Task: estimate the RPBE result for the (314̄3) twin boundary of hexagonal close-packed Ru (remark: the same calculation in r2SCAN missed its lab check).
Answer: grain boundary energy 1.880 J/m²

Task: estimate the PBEsol result for the Σ3 (111)[1-10] symmetric tilt grain boundary in CsCl-type RhAl (remark: not checked against measurements).
Answer: grain boundary energy 1.710 J/m²

Q: What does PBEsol give for the (11-22)[1-100] symmetric tilt grain boundary in AlB2-type TiB2 (remark: not checked against measurements)?
A: The grain boundary energy is 2.331 J/m².

Task: estimate the r2SCAN result for the Σ75 (7-51)[11-2] symmetric tilt grain boundary in diamond-cubic Ge (remark: not checked against measurements).
Answer: grain boundary energy 0.421 J/m² and excess volume per area 0.07 Å